[DFT (r2SCAN)] P-for-Ta substitution in amorphous Ta50N32O18, mean across local environments, one per site (remark: not checked against measurements; a learned potential made the glass; other atoms move most in some hops; only 2 sites gave a value; sites were chosen for an easy hop of the host's atom): energy barrier for hopping into an adjacent Ta vacancy = 2.17 eV